Simulation summary

Task: estimate the r²SCAN result for defect complex of an oxygen vacancy and an added hydrogen atom near the a-SiO₂/a-InGaZnO₄ heterointerface (model 2) (0.5 Å into the amorphous InGaZnO4 from interface 1) (remark: one site in one model; includes a wider rearrangement of the stack; a lower structure may be missing; the passivant doesn't stay bonded at the defect; not checked against measurements).
Answer: Eb(H) at EF = EV of a-InGaZnO₄ (vs. free H atom, Eb > 0 means bound) 4.34 eV, hydrogen binding energy (positive when bound, relative to the free atom) for a midgap Fermi level in amorphous InGaZnO₄ 3.59 eV and hydrogen binding energy (positive when bound, relative to the free atom) for EF at the bottom of the conduction band of amorphous InGaZnO₄ 2.83 eV

Q: What does r²SCAN give for an In vacancy with added H near the interface of amorphous Al2O3 on amorphous In3GaZn2O8 (2.3 Å into the amorphous In3GaZn2O8 from interface 1) (remark: one site in one model; not checked against measurements)?
A: The binding energy of H relative to a free H atom (positive if bound), charge state 0 before and after binding is 4.82 eV and the hydrogen binding energy (positive when bound, relative to the free atom) for a midgap Fermi level in amorphous In₃GaZn₂O₈ is 4.82 eV.

Task: estimate the HISS result for Hf_Zn + H near the interface of amorphous HfO₂ on amorphous InGaZn₄O₇ (2.1 Å into the amorphous InGaZn4O7 from interface 1) (remark: one site in one model; not checked against measurements).
Answer: Eb(H) at EF = EV of a-InGaZn₄O₇ (vs. free H atom, Eb > 0 means bound) 6.06 eV, hydrogen binding energy (positive when bound, relative to the free atom) for a midgap Fermi level in amorphous InGaZn₄O₇ 4.36 eV and hydrogen binding energy (positive when bound, relative to the free atom) for EF at the bottom of the conduction band of amorphous InGaZn₄O₇ 2.66 eV

Q: What does r²SCAN give for a regular Si-Si bond with added H near the interface of Si4O5N2 on Si(001) (1.0 Å into the Si from interface 1) (remark: one site in one model; the passivant doesn't stay bonded at the defect; not checked against measurements)?
A: The binding energy Eb with respect to a free H atom (EF at the Si VBM, Eb > 0 if bound) is 2.27 eV and the binding energy Eb with respect to a free H atom (EF at Si mid-gap, Eb > 0 if bound) is 1.89 eV.